Computed values

As measured, unstrained Pd (Fm-3m) has a band gap of 0 eV (a metal, no gap). With DFT (PBE), we obtain for Pd (Fm-3m) (-3% biaxial strain in the (001) plane, other dimensions held) a calculated bandgap energy of 0.00 eV.